Simulation summary

Compound & Symmetry & System & Theory & Remark & Result \\
\hline
ScVCr2O6 & R3, No. 146 & neutral H in an interstitial position (H_{i}), supercell size: 40 atoms, reference: pure elements & BEEF-vdW & doubtful: it includes the strain energy of another functional's geometry & formation energy 1.2 eV \\
Ta2Pt & I4/mcm & - & vdW-DF-cx & - & DOS within ~0.4 eV of EF 0.752 states/eV per atom \\
Mg3SSe2(100) surface & Immm, No. 71 & thickness t = 5.7 Å & DFT-PBEsol & - & ionization energy 4.6 eV \\
Mg2PtPd & Cmmm & neutral Pt vacancy, 32-atom cell & DFT-PBEsol & - & DOS within ~0.4 eV of EF 0.265 states/eV per atom \\
PdIn(001) surface & P213, No. 198 & thickness t = 5.2 Å & r²SCAN+D3(BJ)-ATM & doubtful & DOS within ~0.2 eV of EF 0.507 states/eV per atom \\
SrSnS3 & Cmcm, No. 63 & Sb on the S site (Sb_{S}) (5-fold site), 1/18 substitution & r²SCAN+rVV10 & - & total spin moment ms of the cell 1 Bohr magnetons; highest spin moment of any atom 0.404 Bohr magnetons \\
In6NP3As2 & Pm, No. 6 & - & TM & - & calculated HOMO-LUMO energy gap ΔEHL 0.000 eV \\
TaCrN & P31m, No. 157 & O on the N site (O_{N}) (site 2 of 2), 1/9 substitution & DFT-r2SCAN & - & DOS within ~0.4 eV of EF 0.705 states/eV per atom \\
La3ZnIn2 & P-3m1 & - & DFT-r2SCAN & - & ΔEf -0.5 eV atom⁻¹ \\
YHBrI & R3m, No. 160 & - & HSE06+D3(BJ) & - & calculated largest gap near EF 4.046 eV; calculated HOMO-LUMO energy gap ΔEHL 4.046 eV \\
3R-Lu2CCl2 & - & 2D sheet, thickness 1 layer & DFT-r2SCAN & - & ionization energy 5.9 eV \\
ScIrCoIn & F-43m, No. 216 & - & DFT-PBEsol & - & DOS within ~0.2 eV of EF 0.398 states/eV per atom; ⟨vF⟩ 2.987 10⁵ m/s; G_Hill 75.45 GPa; aggregate Young's modulus Y (VRH) 197.4 GPa; elastic stiffness c11 239.1 GPa; elastic stiffness c12 137.7 GPa \\
CoNiSi & Pnma & - & r²SCAN+rVV10 & - & ΔEf -0.4 eV atom⁻¹ \\
Y2InP & R-3m, No. 166 & - & DFT-PBEsol & without LO-TO splitting & highest phonon wavenumber at q = 0 (without LO–TO splitting) 294 1/cm \\
ScV2AlO6 & R3, No. 146 & neutral H in an interstitial position (H_{i}), 40-atom host supercell & DFT-PBEsol & - & DOS within ~0.4 eV of EF 0.434 states/eV per atom; degree of spin polarisation around EF 98.14 %; total spin moment ms of the cell 17 Bohr magnetons; highest spin moment of any atom 1.714 Bohr magnetons \\
K2Mg2AsBi & P4mm, No. 99 & - & r²SCAN+SOC & doubtful & directionally averaged hole effective mass (harmonic mean) 0.430 mₑ \\
Mn2Rh6B & Fm-3m, No. 225 & neutral B vacancy (V_{B}), supercell size: 36 atoms, reference: pure elements & SevenNet-l3i5 (machine-learned potential) & - & formation energy 2.4 eV \\
Mg3Cd2Zn3O8 & Cm, No. 8 & - & M05-2X & - & calculated largest gap near EF 5.276 eV; calculated HOMO-LUMO energy gap ΔEHL 5.276 eV \\
CsCaHClF & Pmmm, No. 47 & - & MS0 & doubtful: the cell and its end members may not have kept one structure & energy relative to the composition-weighted average of CsCaHF2 and CsCaHCl2 in their P4/mmm forms 49.98 meV/atom \\
Y2SiS & I41/amd & (110) surface, 9.9 Å film & DFT-HSE06 & - & work function φ 3.8 eV \\
BaAu3Si & I4mm & (100) surface, 7.0 Å film & TM & - & DOS within ~0.2 eV of EF 0.434 states/eV per atom \\
LaNiRhSn2 & P4/nmm & - & PET-OMat-S (machine-learned potential) & - & ΔEf -0.7 eV atom⁻¹ \\
In3Ga2P2Sb3 & Cm, No. 8 & neutral Sb on the In site (Sb_{In}) (next to 4 Sb), supercell size: 30 atoms, reference: pure elements & SCAN & doubtful: it includes the strain energy of another functional's geometry & formation energy 1.5 eV \\
InGa2Al2As5 & Cm, No. 8 & - & PET-MAD-S 1.6 (machine-learned potential) & - & average volume per atom 19 Å^3/atom \\